r2SCAN run on Ag3As2O7 [#62] finished: energy above the convex hull of competing phases = 33 meV atom⁻¹, DOS at the Fermi level = 0.32 per eV per atom
r2SCAN run on Fe [Cm] finished: largest site-resolved magnetic moment = 3.24 Bohr magnetons, μ_0M = 2.54 T, magnitude of the spin polarisation P at the Fermi energy = 62 %, magnetic energy difference ΔE = E_other − E_FM (lowest-energy other order) = 11 meV per magnetic atom [lab value: Fe (bcc, Im-3m): saturation magnetisation 2.14 T; Fe (fcc, Fm-3m): ordered moment 0.7 μB (for Fe, metastable fcc phase)]
HSE06 run on Ru2Bi5O12 [#12] finished: theoretical VBM–CBM gap = 1.58 eV
HSE06 run on WZnN2 [#194] finished: theoretical minimum direct band gap = 2.39 eV, theoretical SOC-corrected band gap = 0.91 eV, D_calc = 11.79 g/cc, energy above the convex hull of competing phases = 13 meV atom⁻¹